Computed values

With r2SCAN+rVV10, we obtain for monoclinic Cu₂SnS₃ (anion: S) an energy of hydrolysis to H2S of 0.07 eV per H₂O.